Simulation summary

Calculations on Al₃Fe₄Mn (P4/mmm, No. 123) (under uniaxial strain of +2% in the [001] direction, other dimensions fixed) with HISS (remark: doubtful: the cell isn't fully relaxed) yield a net magnetization of 1.73 μB/atom.
With HSE, we obtain for CdMgO₅Zn₃ (P1, No. 1) (under uniaxial strain of -2.4% in the [010] direction) a lattice constant a of 4.735 Å, a unit cell dimension b of 5.578 Å, a cell length c of 5.767 Å, a ρ of 5.415 g/cm³, a mean distance to the closest neighbouring atom of 1.993 Å and a min. O–1NN distance of 1.957 Å.
With rev-vdW-DF2, we obtain for NTe (P-6m2, No. 187) a formation energy per atom of 1.30 eV per atom.
With HSE, we obtain for Al₄As₃Ga₄P₅ (Pmm2, No. 25) (under an applied pressure of 8 GPa) a calculated E_g of 1.94 eV.
With GGA-PBEsol, we obtain for InMn₂PbPd₄ (R-3m, No. 166) a transverse acoustic velocity v_T in polycrystalline form of 1.573 km s⁻¹ and an elastic Debye temperature θ_D of 210.0 K.
With vdW-DF2, we obtain for In5GaN5As (P3m1) an electronic density of states near the Fermi level (within about 0.4 eV) of 0.125 states/eV per atom.
With GGA-PBEsol, we obtain for LiRhSnTi (F-43m, No. 216) a formation energy per atom of -0.71 eV per atom.
Calculations on HfNiSi3 (P2/m) (-1.6% biaxial strain in the (100) plane) with HSE yield a cell volume per atom of 14.3 A^3/atom.
With HSE, we obtain for CrPt4Ni3 (I4/mmm) (-2.4% uniaxial strain along [001]) a calculated E_g of 0.00 eV.
Calculations on Al₂Co₃Cu (P4/mmm, No. 123) with MACE-MPA-0 (machine-learned potential) yield a cell volume per atom of 11.6 A^3/atom.
Calculations on Al₃Cu₂ (P-3m1, No. 164) (+1.6% biaxial strain in (10-10), no Poisson relaxation) with PET-OMat-S (machine-learned potential) yield an E_strained − E_unstrained of 5.237 meV per atom and a mean in-plane stress σ_∥ (positive = tensile) of 3.360 GPa.
With AM05, we obtain for HgLiNaTe₂ (I-4m2, No. 119) an effective mass of electrons of 0.07 m₀.
Calculations on AsBiGa₂Sn₄ (P1, No. 1) with GGA-PBEsol yield a formation energy per atom of 0.04 eV per atom.
With SevenNet-l3i5 (machine-learned potential), we obtain for Co3Pd8 (C2/m) a formation energy per atom of 0.02 eV per atom.
With GGA-PBEsol, we obtain for LaNbO₆PbZn (R3, No. 146) (remark: doubtful) a hole conductivity effective mass (directional harmonic mean) of 2.203 m₀.
With PET-OMat-S (machine-learned potential), we obtain for Al₃Cu₄Ta (P4/mmm, No. 123) a G_H of 49.09 GPa, an aggregate Young's modulus Y (VRH) of 131.6 GPa, an elastic stiffness constant C11 of 165.6 GPa, an elastic stiffness constant C12 of 117.9 GPa, an elastic stiffness constant C13 of 127.1 GPa and an elastic stiffness constant C33 of 162.5 GPa.
Calculations on cubic calcium metasilicate perovskite (Pm-3m, No. 221) with WC yield a bulk modulus B of 231 GPa. In the lab, CaSiO3 (Pm-3m) shows a bulk modulus of 246 GPa (perovskite, third-order Birch-Murnaghan fit, X-ray diffraction compression).
With SevenNet-l3i5 (machine-learned potential), we obtain for La2PtBi2 (P63/mmc) a cell volume per atom of 31.3 A^3/atom.
With GW (G0W0@LDA), we obtain for O₆PbSrTe (P312, No. 149) (constrained to the SrSnTeO₆ lattice) a calculated minimum vertical band gap of 4.155 eV.
Calculations on Cu₂Se₅Sr₂Ti (C2/m, No. 12) with PET-OMat-S (machine-learned potential) yield a formation energy per atom of -1.15 eV per atom.
With DFT-LDA, we obtain for Ir₃O₈Si (Immm, No. 71) (remark: doubtful: it includes the strain energy of another functional's geometry) a formation energy per atom of -1.65 eV per atom.
With MACE-MPA-0 (machine-learned potential), we obtain for AgCuN₄Sb₂ (I-4, No. 82) a bulk modulus B of 104 GPa.
Calculations on Ba₂O₆SnTi (Fm-3m, No. 225) (under uniaxial strain of -4.5% in the [110] direction, other dimensions fixed) with HSE yield a calculated minimum vertical band gap of 4.859 eV, an E_strained − E_unstrained of 30.92 meV per atom and a uniaxial stress σ (positive in tension) of -16.86 GPa.
Calculations on YCuO3 (R-3c) (+1.6% biaxial strain in the (0001) plane, other dimensions held) with PBEsol+DMFT yield a largest long-lived d-shell local moment in the paramagnetic state of 0.132 μ_B, a largest instantaneous d-electron local moment of 0.945 μ_B and a quasiparticle mass enhancement 1/Z of 1.347.
With r²SCAN, we obtain for La₂MgN (P6₃/mmc, No. 194) (remark: doubtful) an electronic density of states near the Fermi level (within about 0.2 eV) of 0.859 states/eV per atom.
Calculations on PtSnTe₄ (Imma, No. 74) with r²SCAN yield a calculated E_g of 0.00 eV.
Calculations on Th3P4-type S₄Sm₃ with GGA-PBEsol yield a highest spin magnetic moment among all atomic sites of 5.356 μ_B.
Calculations on Ga₃SSe₂ (P3m1, No. 156) with rev-vdW-DF2 yield a cell volume per atom of 23.8 A^3/atom.
With HSE, we obtain for AuCsTe₃U (Cmcm, No. 63) (remark: doubtful: it includes the strain energy of another functional's geometry) a formation energy per atom of -1.09 eV per atom.
With SevenNet-l3i5+D3(BJ) (machine-learned potential), we obtain for Sr2AgO2Cl (R-3m) a G_H of 17.06 GPa, an aggregate Young's modulus Y (VRH) of 46.50 GPa, an elastic stiffness constant C11 of 82.70 GPa, an elastic stiffness constant C12 of 45.29 GPa, an elastic stiffness constant C13 of 38.94 GPa and an elastic stiffness constant C33 of 97.04 GPa.
Calculations on NiPt₂Ti₃ (P2₁/m, No. 11) with r²SCAN (remark: doubtful: it relaxed to a cell whose proportions differ from the given one's by over 8%) yield a calculated E_g of 0.00 eV.
Calculations on Al₄C₅Nb (I4/m, No. 87) with SevenNet-l3i5 (machine-learned potential) yield a lowest zone-centre optic mode frequency (negative when imaginary) of 54.24 1/cm.